Calculations on rock-salt sodium hydride with HSE06 yield a calculated band gap of 4.85 eV. Calculations on CuCaI (space group P-3m1) with r2SCAN, from the Fermi surface yield a mean plasma frequency of 2.95 eV.